Simulation summary

MgAgAs-type NiLuSb was studied in r2SCAN, where its maximum zone-centre phonon frequency ω_max of the modelled cell equals 189.6 cm^-1.

Within r2SCAN, beta-cristobalite-type GeO2 in I-42d is found to have a maximum zone-centre phonon frequency ω_max of the modelled cell of 930.8 cm^-1.

PoSe2 in C2/m was studied in rVV10, where its maximum zone-centre phonon frequency ω_max of the modelled cell equals 159.5 cm^-1.

MgBaSO in P21/m (in the BaMnSO lattice) was studied in PBEsol, where its maximum zone-centre phonon frequency ω_max of the modelled cell equals 676.9 cm^-1.